DFT results

| formula | space group | theory | width of the hyperbolic frequency range [eV] | average interband dielectric loss factor ε″ over the 800–2500 nm band |
|---|---|---|---|---|
| Cu6MgGe2 | P4/mmm, tetragonal | r2SCAN meta-GGA | 0.00 | 31 |
| AuAg3Y4 | P4/mmm, tetragonal | r2SCAN meta-GGA | 0.00 | 29 |
| Cu9GaAl2 | P4/mmm | r2SCAN meta-GGA | 0.00 | 6.6 |
| Ni5ZnS | P4/mmm | r2SCAN meta-GGA | 0.00 | 62 |
| Sr2YPt4Ga3 | P-4m2 | r2SCAN meta-GGA | 0.00 | 34 |
| Al9Pt4Sc11 | Cmmm, orthorhombic | r2SCAN meta-GGA | 0.00 | 33 |
| PbAuNd | P63/mmc, hexagonal | r2SCAN meta-GGA | 0.00 | 41 |
| AuAg2Ba | R-3m, rhombohedral | r2SCAN meta-GGA | 0.00 | 28 |
| Bi2AgRh2Mg5 | P4/mbm, tetragonal | r2SCAN meta-GGA | 0.00 | 54 |
| TaNi6Al | P4/mmm | r2SCAN meta-GGA | 0.00 | 42 |
| SnIn9Y2 | P4/mmm, tetragonal | r2SCAN meta-GGA | 0.00 | 79 |
| Al12Pd7Ca2 | P-6, hexagonal | r2SCAN meta-GGA | 0.00 | 38 |
| AlZr6P2 | P-62m, hexagonal | r2SCAN meta-GGA | 0.00 | 34 |
| Y2Ga3Si2 | C2/m | r2SCAN meta-GGA | 0.00 | 42 |
| Sr2Ir3InGa4 | P-4m2 | r2SCAN meta-GGA | 0.00 | 41 |
| Au2TeSe | Cm, monoclinic | r2SCAN+rVV10 | 0.03 | 12 |
| Cu4MgSi2 | R-3m, rhombohedral | r2SCAN meta-GGA | 0.00 | 7.9 |
| CuPtIrMg3Y3 | P-6, hexagonal | r2SCAN meta-GGA | 0.00 | 42 |
| Al2PtCa | Cmcm, orthorhombic | r2SCAN meta-GGA | 0.00 | 30 |
| AuYBa | P4/nmm, tetragonal | r2SCAN meta-GGA | 0.00 | 19 |
| Zr5Hf | Cmmm, orthorhombic | r2SCAN meta-GGA | 0.00 | 29 |
| CaIr6In6 | Immm | r2SCAN meta-GGA | 0.00 | 37 |
| Al2Zn17 | R-3m, rhombohedral | r2SCAN meta-GGA | 0.00 | 90 |
| AlIrV6 | Amm2, orthorhombic | r2SCAN meta-GGA | 0.00 | 66 |